Calculated properties

| Formula | System | Functional | Remark | Shortest bond from adsorbate Ga to surface F [Å] |
|---|---|---|---|---|
| GaMe3 adsorbed on Si(100)-(2×1), with one F on each dimer atom | coverage 0.85 per nm², intact | r2SCAN+rVV10 | at best metastable, as a reacted form is lower in r2SCAN+rVV10 | 2.38 |